Simulation summary

RPBE run on NH2 on pristine WC(0001) with an outermost W layer, associative (non-dissociative) adsorption at 1.14 nm⁻² (remark: at best metastable, as a reacted form is lower in r2SCAN+rVV10) finished: shortest N-W bond length between adsorbate and surface = 2.16 angstrom